With transition-state theory on HSE06-D3(BJ)//r²SCAN+rVV10, we obtain for the reaction Si2H5* + H* → SiH2* + SiH4(g) (elimination from an adsorbed fragment; the group's SiH3 leaves with the other site's H) at two neighbouring rebonded atoms at a step's foot (Si-Si2H5 and Si-H) on Si(001)-(2×1) with SB steps having rebonded edges and H passivation away from the reaction site (surface supercell of 4.73 nm²) (remark: not checked against measurements) a log10 of the rate constant of crossing the barrier in s⁻¹ (400 °C) of -7.4, a log10 of the rate constant of crossing the barrier in s⁻¹ (600 °C) of -3.0, a log10 of the rate constant of crossing the barrier in s⁻¹ (800 °C) of -0.2 and a log10 of the rate constant of crossing the barrier in s⁻¹ (1000 °C) of 1.6.